Calculated properties

With DFT-r2SCAN, we obtain for neutral V$_{Zr}$ in CaPd$_9$Zr$_2$ [P4/mmm] (supercell size: 24 atoms, reference: pure elements) a formation enthalpy of 5.14 eV.
With DFT-PBEsol, we obtain for neutral antisite vanadium on the indium sublattice (site 1 of 2) in In$_2$O$_6$VZn [P1] (supercell size: 30 atoms, reference: pure elements) a formation enthalpy of -1.58 eV.
Calculations on neutral V$_{Cd}$ in Cd$_2$Pb$_2$Se$_5$Sn [C2/m] (supercell size: 30 atoms, reference: pure elements) with r2SCAN+rVV10 yield a formation enthalpy of 1.35 eV.
With DFT-r2SCAN, we obtain for neutral Cs$_{i}$ in AuBiCs$_2$ [Cmcm] (supercell size: 32 atoms, reference: pure elements) (remark: doubtful) a formation enthalpy of 1.15 eV.
Calculations on neutral F$_{i}$ in AlGaInSb$_3$ [P3m1] (supercell size: 36 atoms, reference: pure elements) with DFT-HSE06 (remark: doubtful: it includes the strain energy of another functional's geometry) yield a formation enthalpy of -2.86 eV.
Calculations on neutral V$_{As}$ (site 4 of 4) in AlAs$_4$In$_5$Sb$_2$ [P1] (supercell size: 24 atoms, reference: pure elements) with r2SCAN+SOC (remark: doubtful: it includes the strain energy of another functional's geometry) yield a formation enthalpy of 3.01 eV.
With PET-MAD-S 1.6 (machine-learned potential), we obtain for a neutral Hf vacancy in HfZrCSb [P63mc] (32-atom cell, from the pure elements) a formation enthalpy of 3.92 eV.
Calculations on neutral V$_{Mg}$ in LaMg$_2$Pt$_2$ [P4/mmm] (supercell size: 30 atoms, reference: pure elements) with DFT-HSE06 (remark: doubtful: it includes the strain energy of another functional's geometry) yield a formation enthalpy of 1.55 eV.
With DFT-PBEsol, we obtain for neutral O$_{i}$ in AlIn$_7$P$_8$ [Fmm2] (supercell size: 32 atoms, reference: pure elements) a formation enthalpy of -2.20 eV.
With r2SCAN+SOC, we obtain for a neutral Al vacancy (next to 6 Al, 4 Rh and 4 Ru) in RuRh2NiAl4 [P4mm] (32-atom cell, from the pure elements) (remark: doubtful) a formation enthalpy of 4.03 eV.
Calculations on neutral Ni$_{i}$ in AgNi$_2$Te$_3$ [P$\bar{3}$m1] (supercell size: 36 atoms, reference: pure elements) with MACE-MPA-0 (machine-learned potential) yield a formation enthalpy of -0.11 eV.
With MACE-MPA-0 (machine-learned potential), we obtain for neutral V$_{Al}$ (6-fold site) in Al$_7$In$_6$ [R$\bar{3}$m] (Al-rich environment, 26 atoms per supercell) a formation enthalpy of 0.30 eV.
With r2SCAN+D3(BJ), we obtain for neutral V$_{Zn}$ in Pt$_2$RhZn$_4$ [I4/mmm] (supercell size: 28 atoms, reference: pure elements) a formation enthalpy of 2.01 eV.
Calculations on neutral V$_{C}$ (site 1 of 2) in B$_3$C$_4$Lu$_4$ [P2/m] (supercell size: 44 atoms, reference: pure elements) with DFT-r2SCAN (remark: doubtful: it includes the strain energy of another functional's geometry) yield a formation enthalpy of 1.30 eV.
Calculations on a neutral N vacancy (next to 2 Mg, 2 Sc and 1 Sn) in MgSc2SnN4 [Pmm2] (32-atom cell, from the pure elements) with MACE-MPA-0 (machine-learned potential) yield a formation enthalpy of 1.39 eV.
Calculations on neutral V$_{B}$ in B$_4$Ir$_4$La [P4$_2$/n] (supercell size: 36 atoms, reference: pure elements) with PET-OMat-S (machine-learned potential) yield a formation enthalpy of 1.27 eV.
With DFT-PBEsol, we obtain for neutral V$_{In}$ (site 2 of 4) in AlIn$_2$PSb$_2$ [P3m1] (supercell size: 48 atoms, reference: pure elements) a formation enthalpy of 2.02 eV.
With DFT-r2SCAN, we obtain for neutral V$_{Se}$ in Pd$_2$Se$_3$Sn [P$\bar{3}$] (supercell size: 36 atoms, reference: pure elements) a formation enthalpy of 1.40 eV.
With SevenNet-0 (machine-learned potential), we obtain for neutral Va$_{S}$ (next to 2 Sn and 1 V) in S$_4$SnV [P2/c] (supercell size: 24 atoms, reference: pure elements) (remark: doubtful: it includes the strain energy of another functional's geometry) a formation enthalpy of 0.53 eV.
Calculations on neutral V$_{Fe}$ in Fe$_3$Ge [Pm$\bar{3}$n] (Ge-rich environment, 32 atoms per supercell) with DFT-r2SCAN yield a formation enthalpy of 1.42 eV.
With PET-OMat-S (machine-learned potential), we obtain for neutral Ge$_{Ga}$ (site 1 of 3) in Ga$_4$Ge$_3$Sr$_2$Zn [P$\bar{4}$m2] (supercell size: 40 atoms, reference: pure elements) a formation enthalpy of 0.49 eV.
Calculations on neutral Ar$_{i}$ in La$_3$Te$_4$ [I$\bar{4}$3d] (Te-rich environment, 28 atoms per supercell) with DFT-HSE06 (remark: doubtful: it includes the strain energy of another functional's geometry) yield a formation enthalpy of 4.07 eV.
With DFT-HSE06, we obtain for a neutral Sc vacancy (site 3 of 4) in YSc4In3N8 [Pm] (32-atom cell, from the pure elements) (remark: doubtful: it includes the strain energy of another functional's geometry) a formation enthalpy of 10.53 eV.
Calculations on a neutral Mg-on-Zn antisite (8-fold site) in BaMg6Zn4 [P-6m2] (33-atom cell, from the pure elements) with r2SCAN+D3(BJ) (remark: doubtful: it includes the strain energy of another functional's geometry) yield a formation enthalpy of 0.44 eV.